Simulation summary

cesium silver indium chloride double perovskite, +1.5% biaxial strain parallel to (001) by GGA-PBE => energy relative to the unstrained cell 0.945 meV/atom, mean in-plane stress, positive in tension 0.299 GPa
rock-salt lead telluride, uniaxially strained by -1.2% along [001] by MACE-MPA-0 (machine-learned potential) => energy relative to the unstrained cell 1.468 meV/atom, uniaxial stress, positive in tension -1.129 GPa
rhombohedral ordered LiTa0.5Nb0.5O3 (space group No. 148), +2% uniaxial deformation along [1-100], cell otherwise fixed by SevenNet-0 (machine-learned potential) => energy relative to the unstrained cell 3.056 meV/atom, uniaxial stress, positive in tension 4.424 GPa
trigonal Pd6SiGe2 (space group No. 143), +2.4% biaxial strain parallel to (0001) by GGA-PBE (remark: doubtful) => energy relative to the unstrained cell 3.547 meV/atom